Computed values

r2SCAN+D3(BJ)-ATM run on RbKMgGeO4 (space group I-4) finished: hole effective mass m_h* harmonically averaged over directions = 2.731 m_0, highest phonon frequency at q = 0 for the cell used in the calculation = 808.0 cm⁻¹, formation energy referenced to the I4̄ phases of K₂MgGeO₄ and Rb₂MgGeO₄ = 11.99 meV/atom
DFT-PBEsol run on SrAl₂S₂Se₂ (space group Cccm) finished: hole effective mass m_h* harmonically averaged over directions = 0.744 m_0, Hill shear modulus = 22.75 GPa, aggregate Young's modulus Y (VRH) = 56.70 GPa, highest phonon frequency at q = 0 for the cell used in the calculation = 473.5 cm⁻¹, Poisson's ratio (Voigt–Reuss–Hill average) = 0.246, polycrystalline P-wave velocity = 4.379 km/s
DFT (LDA) run on BiInS3 (space group Cmc21) (remark: doubtful) finished: hole effective mass m_h* harmonically averaged over directions = 1.006 m_0
DFT (r2SCAN) run on Al₂NP (space group Pmc2₁) finished: hole effective mass m_h* harmonically averaged over directions = 0.449 m_0
DFT-PBEsol run on La₄Ti₄SiGeO₁₈ (space group Cm) (remark: doubtful) finished: hole effective mass m_h* harmonically averaged over directions = 2.782 m_0
DFT (LDA) run on CuAgAl₂S₂Se₂ (space group P1) finished: hole effective mass m_h* harmonically averaged over directions = 0.498 m_0
DFT (r2SCAN) run on Ca₂CdO₃ (space group Immm) (remark: doubtful) finished: hole effective mass m_h* harmonically averaged over directions = 1.173 m_0
hybrid DFT (HSE06) run on HgIn₄As₄Se (space group R3m) (remark: doubtful: the gap is so narrow that the bands may be inverted) finished: hole effective mass m_h* harmonically averaged over directions = 0.069 m_0
rVV10 run on SnPbCdO₂Cl₂ (space group Cm) (remark: doubtful) finished: hole effective mass m_h* harmonically averaged over directions = 2.017 m_0
DFT-PBEsol run on Cs₂TlPO₄ (space group Imm2) (remark: doubtful) finished: hole effective mass m_h* harmonically averaged over directions = 2.540 m_0
DFT (r2SCAN) run on Ba₂CdWO₆ (space group I4/m) (remark: doubtful: two programs disagree under PBEsol) finished: hole effective mass m_h* harmonically averaged over directions = 0.911 m_0
DFT-PBEsol run on AgZnAlTe₃ (space group Cm) (remark: doubtful) finished: hole effective mass m_h* harmonically averaged over directions = 0.600 m_0